Relaxed structures from a DFT study of interstitial Ge at the 30° Shockley partial in Si (Fd-3m)

They can include metastable forms and reference structures, such as a clean host or a free molecule. Learned potentials proposed many of the starting structures, and made any amorphous part.

The defect in the dipole's cell (GeSi576, charge +1, net moment 1 μB), relaxed in r2SCAN:
577
Lattice="20.5541 -18.8822 0.9265 19.5229 18.8822 -0.7957 0 0 15.3992" pbc="T T T"
Si 11.994 9.026 -0.317
Si 27.567 9.826 -0.266
Si 16.5 5.888 -0.151
Si 25.381 6.674 -0.177
Si 25.362 9.023 -0.186
Si 14.234 9.805 -0.201
Si 14.261 12.172 -0.177
Si 16.551 3.532 -0.085
Si 23.225 3.533 -0.073
Si 23.172 5.885 -0.126
Si 18.725 6.667 -0.124
Si 18.708 9.024 -0.138
Si 20.931 9.807 -0.135
Si 20.941 12.163 -0.105
Si 16.503 12.948 -0.115
Si 23.159 12.95 -0.132
Si 23.194 15.306 -0.065
Si 21.018 2.742 -0.047
Si 16.564 15.308 -0.037
Si 18.804 16.106 -0.017
Si 12.379 -0.41 0.14
Si 18.914 -0.397 0.081
Si 14.551 0.39 0.067
Si 21.119 0.388 0.06
Si 12.422 -2.777 0.266
Si 25.757 -2.747 0.255
Si 28.088 -6.663 0.405
Si 10.288 -6.033 0.436
Si 10.284 -3.725 0.436
Si 30.326 -5.849 0.511
Si 30.332 -3.46 0.456
Si 8.049 -6.724 0.555
Si 5.878 -2.772 0.671
Si 32.602 -2.738 0.831
Si 5.952 -0.391 0.849
Si 3.788 0.411 0.941
Si 39.548 -0.408 1.065
Si 37.357 0.407 1.122
Si 4.067 2.765 1.164
Si 6.335 3.53 1.244
Si 32.824 -0.413 1.333
Si 6.378 5.895 1.32
Si 33.12 3.62 1.444
Si 33.135 5.959 1.483
Si 8.627 6.647 1.519
Si 30.918 2.858 1.64
Si 28.698 6.721 1.608
Si 28.688 9.059 1.63
Si 10.878 9.834 1.582
Si 9.185 -0.623 1.718
Si 10.95 2.694 1.681
Si 13.137 5.878 1.681
Si 26.502 5.903 1.737
Si 15.359 9.028 1.738
Si 24.253 9.802 1.749
Si 13.174 3.515 1.762
Si 26.541 3.551 1.794
Si 19.842 5.882 1.81
Si 15.368 6.666 1.759
Si 22.059 6.666 1.8
Si 22.038 9.018 1.787
Si 17.59 9.808 1.784
Si 17.609 12.167 1.814
Si 24.254 12.15 1.775
Si 19.838 12.953 1.829
Si 28.842 -0.387 1.947
Si 24.47 0.393 1.944
Si 17.679 2.744 1.862
Si 24.345 2.747 1.853
Si 19.896 3.527 1.867
Si 19.889 15.31 1.902
Si 22.114 16.108 1.883
Si 15.596 -0.399 2.041
Si 22.267 -0.4 1.978
Si 11.245 0.368 2.037
Si 17.801 0.392 2.002
Si 17.976 -16.107 2.102
Si 20.201 -15.315 2.082
Si 20.177 -3.534 2.113
Si 15.725 -2.752 2.128
Si 22.395 -2.752 2.119
Si 20.244 -12.957 2.152
Si 22.474 -12.176 2.169
Si 15.825 -12.149 2.207
Si 15.823 -9.801 2.231
Si 22.488 -9.816 2.198
Si 18.04 -9.021 2.194
Si 24.721 -9.04 2.245
Si 18.016 -6.669 2.18
Si 24.709 -6.678 2.223
Si 13.571 -5.903 2.243
Si 20.234 -5.888 2.17
Si 13.527 -3.55 2.192
Si 26.901 -3.53 2.22
Si 11.388 -9.061 2.349
Si 26.94 -5.892 2.302
Si 9.169 -2.883 2.328
Si 29.127 -2.713 2.305
Si 30.896 0.608 2.327
Si 29.201 -9.853 2.404
Si 11.376 -6.723 2.371
Si 31.453 -6.667 2.469
Si 6.942 -5.954 2.499
Si 6.961 -3.616 2.546
Si 33.702 -5.912 2.665
Si 33.754 -3.546 2.745
Si 7.255 0.366 2.698
Si 36.018 -2.776 2.821
Si 2.716 -0.405 2.857
Si 0.526 0.403 2.911
Si 36.297 -0.422 3.042
Si 34.144 0.405 3.167
Si 7.478 2.706 3.152
Si 34.207 2.781 3.32
Si 32.028 6.723 3.427
Si 9.748 3.432 3.537
Si 29.795 3.711 3.536
Si 9.754 5.824 3.478
Si 29.791 6.022 3.538
Si 11.994 9.026 3.535
Si 11.989 6.646 3.579
Si 27.58 9.815 3.582
Si 14.318 2.736 3.728
Si 27.655 2.769 3.712
Si 16.495 5.883 3.7
Si 23.18 5.885 3.722
Si 18.721 6.666 3.727
Si 25.39 6.68 3.67
Si 18.707 9.023 3.711
Si 25.367 9.029 3.663
Si 14.232 9.81 3.651
Si 20.93 9.808 3.715
Si 14.256 12.179 3.677
Si 20.946 12.166 3.743
Si 16.498 12.952 3.741
Si 23.167 12.953 3.716
Si 27.699 0.401 3.838
Si 21.024 2.743 3.801
Si 16.544 3.526 3.767
Si 23.231 3.531 3.775
Si 16.554 15.311 3.82
Si 23.215 15.31 3.78
Si 18.792 16.107 3.841
Si 18.953 -0.395 3.919
Si 25.525 -0.4 3.911
Si 14.438 0.386 3.948
Si 21.156 0.391 3.898
Si 21.282 -16.113 4
Si 16.892 -15.304 4.048
Si 23.523 -15.32 4.023
Si 19.056 -2.748 4.027
Si 12.225 -0.428 4.047
Si 23.578 -12.96 4.097
Si 16.922 -12.948 4.113
Si 19.142 -12.166 4.086
Si 19.148 -9.81 4.115
Si 21.372 -9.03 4.119
Si 21.351 -6.674 4.104
Si 16.903 -5.889 4.106
Si 23.576 -5.897 4.132
Si 16.848 -3.537 4.053
Si 23.524 -3.541 4.066
Si 12.415 -2.773 4.123
Si 25.744 -2.747 4.106
Si 25.82 -12.187 4.162
Si 12.51 -9.828 4.245
Si 25.845 -9.819 4.184
Si 14.714 -9.024 4.166
Si 14.693 -6.675 4.156
Si 28.085 -9.041 4.3
Si 28.092 -6.661 4.253
Si 10.245 -5.912 4.293
Si 10.225 -3.552 4.3
Si 30.346 -3.455 4.292
Si 8.046 -6.721 4.406
Si 30.332 -5.844 4.352
Si 5.918 -2.792 4.514
Si 6.128 -0.429 4.637
Si 32.63 -2.736 4.66
Si 3.919 0.393 4.746
Si 30.933 0.619 4.773
Si 32.986 -0.406 5.045
Si 39.501 -0.408 4.957
Si 37.312 0.401 5.021
Si 4.085 2.756 5.004
Si 6.348 3.52 5.078
Si 6.386 5.888 5.161
Si 33.135 3.623 5.263
Si 33.143 5.96 5.328
Si 30.934 2.879 5.378
Si 8.632 6.645 5.364
Si 10.876 9.839 5.431
Si 10.923 2.68 5.545
Si 13.128 5.867 5.534
Si 28.694 6.729 5.497
Si 28.688 9.064 5.5
Si 13.159 3.5 5.616
Si 26.539 3.551 5.634
Si 26.499 5.904 5.59
Si 15.362 6.659 5.609
Si 22.06 6.666 5.645
Si 15.357 9.022 5.585
Si 22.037 9.018 5.635
Si 17.59 9.804 5.633
Si 24.252 9.802 5.598
Si 24.25 12.149 5.629
Si 28.977 -0.362 5.698
Si 17.684 2.746 5.709
Si 24.343 2.747 5.708
Si 19.899 3.529 5.714
Si 19.844 5.883 5.657
Si 17.613 12.164 5.661
Si 19.842 12.952 5.677
Si 19.896 15.31 5.746
Si 22.124 16.109 5.725
Si 15.63 -0.399 5.846
Si 17.826 0.394 5.824
Si 24.438 0.394 5.828
Si 20.188 -15.314 5.937
Si 22.243 -0.401 5.852
Si 17.961 -16.112 5.957
Si 20.239 -12.957 6.005
Si 22.469 -12.171 6.021
Si 22.488 -9.812 6.048
Si 18.041 -9.021 6.045
Si 18.014 -6.669 6.034
Si 20.231 -5.889 6.023
Si 13.534 -3.553 6.041
Si 20.174 -3.535 5.965
Si 15.731 -2.752 5.97
Si 22.39 -2.753 5.971
Si 11.089 0.349 5.987
Si 15.83 -12.147 6.052
Si 15.825 -9.8 6.081
Si 24.722 -9.033 6.096
Si 24.714 -6.67 6.072
Si 13.576 -5.905 6.085
Si 26.949 -5.881 6.148
Si 26.915 -3.513 6.064
Si 29.152 -2.693 6.137
Si 11.388 -9.063 6.174
Si 11.379 -6.727 6.172
Si 29.202 -9.854 6.252
Si 31.447 -6.66 6.318
Si 9.144 -2.873 6.306
Si 6.937 -5.958 6.355
Si 6.944 -3.621 6.425
Si 33.693 -5.903 6.521
Si 33.736 -3.535 6.601
Si 35.998 -2.768 6.677
Si 2.775 -0.404 6.66
Si 0.581 0.401 6.728
Si 7.09 0.395 6.651
Si 36.174 -0.405 6.931
Si 9.141 -0.62 6.961
Si 33.977 0.421 7.044
Si 7.45 2.724 7.022
Si 34.168 2.785 7.167
Si 9.746 5.829 7.331
Si 32.03 6.725 7.273
Si 9.733 3.441 7.393
Si 29.839 3.575 7.366
Si 29.826 5.928 7.381
Si 11.985 6.646 7.429
Si 11.994 9.025 7.381
Si 27.568 9.824 7.434
Si 16.5 5.888 7.549
Si 25.38 6.678 7.518
Si 25.362 9.025 7.512
Si 14.234 9.806 7.498
Si 14.261 12.174 7.519
Si 27.826 0.424 7.616
Si 14.331 2.736 7.574
Si 27.657 2.773 7.552
Si 16.55 3.532 7.615
Si 23.226 3.533 7.625
Si 23.172 5.885 7.573
Si 18.725 6.667 7.576
Si 18.708 9.023 7.561
Si 20.931 9.807 7.565
Si 20.941 12.163 7.595
Si 16.502 12.951 7.586
Si 23.16 12.95 7.568
Si 23.195 15.306 7.635
Si 25.62 -0.396 7.728
Si 21.018 2.742 7.652
Si 16.56 15.311 7.66
Si 18.802 16.107 7.685
Si 21.291 -16.113 7.841
Si 12.379 -0.41 7.84
Si 18.912 -0.397 7.78
Si 14.551 0.389 7.767
Si 21.115 0.389 7.757
Si 16.868 -15.311 7.9
Si 23.532 -15.322 7.863
Si 23.583 -12.963 7.94
Si 19.135 -12.169 7.938
Si 16.84 -3.535 7.905
Si 23.529 -3.536 7.913
Si 19.048 -2.749 7.879
Si 25.754 -2.745 7.95
Si 16.913 -12.954 7.964
Si 25.825 -12.193 8.006
Si 19.147 -9.812 7.965
Si 25.845 -9.824 8.031
Si 14.709 -9.027 8.015
Si 21.372 -9.03 7.97
Si 14.683 -6.678 8.009
Si 21.355 -6.673 7.953
Si 16.894 -5.888 7.957
Si 23.581 -5.893 7.98
Si 12.422 -2.777 7.966
Si 12.495 -9.811 8.095
Si 28.084 -9.043 8.148
Si 28.088 -6.662 8.102
Si 10.289 -6.033 8.135
Si 10.284 -3.725 8.136
Si 30.326 -3.448 8.144
Si 30.324 -5.841 8.204
Si 8.05 -6.726 8.255
Si 5.878 -2.772 8.371
Si 32.599 -2.729 8.525
Si 5.952 -0.392 8.549
Si 3.788 0.411 8.641
Si 39.545 -0.407 8.776
Si 37.352 0.401 8.828
Si 4.067 2.765 8.863
Si 6.335 3.53 8.943
Si 32.848 -0.392 8.972
Si 6.378 5.894 9.019
Si 33.122 3.617 9.128
Si 33.137 5.957 9.179
Si 8.627 6.646 9.218
Si 30.906 2.909 9.327
Si 28.7 6.72 9.311
Si 28.69 9.059 9.334
Si 10.877 9.833 9.278
Si 9.185 -0.623 9.416
Si 10.95 2.694 9.38
Si 13.137 5.878 9.38
Si 26.501 5.909 9.431
Si 15.358 9.028 9.436
Si 24.254 9.801 9.449
Si 13.174 3.516 9.461
Si 26.543 3.56 9.477
Si 19.843 5.882 9.51
Si 15.368 6.667 9.458
Si 22.059 6.666 9.499
Si 22.038 9.018 9.486
Si 17.591 9.807 9.483
Si 24.255 12.15 9.474
Si 17.61 12.166 9.511
Si 19.838 12.952 9.529
Si 28.814 -0.384 9.612
Si 24.466 0.394 9.633
Si 17.68 2.744 9.562
Si 24.348 2.749 9.551
Si 19.897 3.527 9.566
Si 19.89 15.309 9.6
Si 22.115 16.107 9.583
Si 15.596 -0.399 9.741
Si 22.263 -0.4 9.674
Si 11.246 0.368 9.737
Si 17.801 0.392 9.703
Si 17.967 -16.112 9.796
Si 20.194 -15.316 9.78
Si 20.177 -3.534 9.812
Si 15.726 -2.752 9.828
Si 22.394 -2.752 9.817
Si 30.887 0.625 9.797
Si 20.241 -12.959 9.851
Si 15.826 -12.15 9.904
Si 22.472 -12.177 9.868
Si 15.824 -9.802 9.929
Si 22.487 -9.817 9.897
Si 18.04 -9.022 9.892
Si 24.72 -9.04 9.944
Si 18.016 -6.669 9.879
Si 24.707 -6.678 9.922
Si 13.571 -5.902 9.943
Si 20.234 -5.888 9.869
Si 13.527 -3.55 9.892
Si 26.896 -3.529 9.916
Si 11.389 -9.061 10.049
Si 26.939 -5.893 10
Si 9.17 -2.883 10.027
Si 29.121 -2.709 9.997
Si 29.201 -9.854 10.102
Si 11.376 -6.723 10.072
Si 31.451 -6.668 10.161
Si 6.943 -5.955 10.198
Si 6.962 -3.617 10.245
Si 33.7 -5.914 10.362
Si 33.745 -3.548 10.434
Si 7.256 0.366 10.397
Si 36.01 -2.776 10.519
Si 2.72 -0.406 10.56
Si 0.531 0.402 10.611
Si 36.268 -0.419 10.75
Si 34.105 0.412 10.852
Si 7.478 2.706 10.851
Si 34.2 2.786 11.014
Si 32.03 6.721 11.124
Si 9.749 3.432 11.236
Si 29.801 3.708 11.244
Si 9.753 5.824 11.177
Si 29.794 6.022 11.246
Si 11.994 9.027 11.232
Si 11.989 6.646 11.278
Si 27.581 9.816 11.283
Si 14.318 2.736 11.428
Si 27.648 2.793 11.403
Si 16.495 5.883 11.399
Si 23.181 5.885 11.421
Si 18.721 6.665 11.427
Si 25.39 6.679 11.368
Si 18.707 9.022 11.41
Si 25.368 9.028 11.363
Si 14.232 9.809 11.35
Si 20.931 9.808 11.414
Si 14.255 12.178 11.375
Si 20.947 12.165 11.442
Si 16.498 12.949 11.439
Si 23.168 12.952 11.416
Si 27.663 0.435 11.478
Si 21.025 2.743 11.5
Si 16.544 3.526 11.466
Si 23.232 3.532 11.473
Si 16.553 15.308 11.513
Si 23.216 15.309 11.479
Si 18.791 16.106 11.539
Si 18.954 -0.395 11.619
Si 25.51 -0.402 11.605
Si 14.439 0.387 11.648
Si 21.158 0.391 11.598
Si 21.282 -16.113 11.695
Si 16.891 -15.306 11.744
Si 23.523 -15.32 11.721
Si 19.056 -2.748 11.727
Si 12.226 -0.427 11.747
Si 23.578 -12.961 11.795
Si 16.919 -12.95 11.811
Si 19.14 -12.167 11.785
Si 19.147 -9.811 11.814
Si 21.371 -9.031 11.818
Si 21.35 -6.674 11.803
Si 16.904 -5.889 11.805
Si 23.577 -5.897 11.831
Si 16.848 -3.537 11.752
Si 23.523 -3.541 11.765
Si 12.416 -2.773 11.823
Si 25.744 -2.747 11.804
Si 25.82 -12.188 11.861
Si 12.51 -9.829 11.945
Si 25.843 -9.822 11.883
Si 14.715 -9.024 11.864
Si 14.693 -6.676 11.856
Si 28.083 -9.046 11.999
Si 28.087 -6.667 11.952
Si 10.245 -5.912 11.993
Si 30.328 -5.862 12.048
Si 10.225 -3.551 12
Si 30.327 -3.477 11.984
Si 8.046 -6.721 12.106
Si 5.919 -2.791 12.213
Si 30.886 0.617 12.216
Si 6.132 -0.429 12.336
Si 32.606 -2.777 12.359
Si 3.925 0.393 12.445
Si 32.927 -0.453 12.742
Si 39.502 -0.409 12.656
Si 37.313 0.408 12.71
Si 4.086 2.756 12.703
Si 6.348 3.52 12.777
Si 6.386 5.888 12.86
Si 33.142 3.614 12.967
Si 33.137 5.955 13.029
Si 30.948 2.83 13.1
Si 8.632 6.644 13.064
Si 10.875 9.835 13.13
Si 10.923 2.68 13.245
Si 13.127 5.868 13.234
Si 28.694 6.727 13.201
Si 28.688 9.064 13.202
Si 13.159 3.5 13.316
Si 26.537 3.553 13.336
Si 26.498 5.905 13.291
Si 15.361 6.659 13.309
Si 22.061 6.665 13.345
Si 15.357 9.022 13.285
Si 22.037 9.017 13.335
Si 17.59 9.803 13.332
Si 24.252 9.799 13.299
Si 24.25 12.147 13.329
Ge 28.957 -0.376 13.379
Si 17.684 2.746 13.408
Si 24.342 2.748 13.408
Si 19.9 3.528 13.414
Si 19.845 5.882 13.357
Si 17.613 12.163 13.359
Si 19.842 12.951 13.375
Si 19.897 15.309 13.443
Si 22.124 16.108 13.423
Si 15.631 -0.399 13.546
Si 17.827 0.394 13.524
Si 24.443 0.395 13.531
Si 20.193 -15.313 13.634
Si 22.246 -0.401 13.553
Si 17.965 -16.105 13.654
Si 20.24 -12.955 13.703
Si 22.47 -12.171 13.72
Si 22.488 -9.812 13.747
Si 18.04 -9.022 13.744
Si 18.014 -6.67 13.733
Si 20.231 -5.889 13.722
Si 13.534 -3.553 13.741
Si 20.175 -3.535 13.665
Si 15.731 -2.753 13.669
Si 22.391 -2.753 13.671
Si 11.089 0.349 13.687
Si 15.827 -12.151 13.751
Si 15.823 -9.802 13.78
Si 24.722 -9.035 13.795
Si 24.713 -6.672 13.772
Si 13.576 -5.906 13.785
Si 26.948 -5.886 13.848
Si 26.91 -3.518 13.766
Si 29.158 -2.741 13.847
Si 11.388 -9.064 13.873
Si 11.38 -6.727 13.872
Si 29.201 -9.856 13.951
Si 31.445 -6.665 14.02
Si 9.143 -2.872 14.006
Si 6.936 -5.957 14.054
Si 6.943 -3.62 14.125
Si 33.692 -5.912 14.222
Si 33.733 -3.544 14.303
Si 35.997 -2.785 14.374
Si 2.779 -0.405 14.357
Si 0.586 0.402 14.423
Si 7.091 0.395 14.351
Si 36.19 -0.426 14.614
Si 9.141 -0.62 14.661
Si 31.51 0.461 14.654
Si 7.449 2.724 14.721
Si 34.012 0.491 14.794
Si 34.203 2.842 14.888
Si 9.746 5.829 15.032
Si 32.028 6.722 14.975
Si 9.733 3.441 15.093
Si 29.837 3.555 15.085
Si 29.826 5.918 15.081
Si 11.985 6.647 15.129
Si 14.331 2.736 15.274
Si 27.649 2.777 15.26
Si 25.621 -0.397 15.436
Si 27.823 0.436 15.366
Si 21.294 -16.113 15.54
Si 16.903 -15.284 15.603
Si 23.534 -15.322 15.562
Si 23.583 -12.962 15.639
Si 19.145 -12.159 15.637
Si 16.84 -3.535 15.604
Si 23.53 -3.535 15.613
Si 19.049 -2.749 15.578
Si 16.923 -12.933 15.665
Si 25.826 -12.193 15.706
Si 19.152 -9.805 15.665
Si 25.846 -9.824 15.731
Si 14.708 -9.029 15.715
Si 21.375 -9.026 15.669
Si 14.683 -6.679 15.708
Si 21.356 -6.67 15.653
Si 16.894 -5.889 15.657
Si 23.583 -5.892 15.681
Si 12.494 -9.813 15.795
Si 28.085 -9.044 15.849
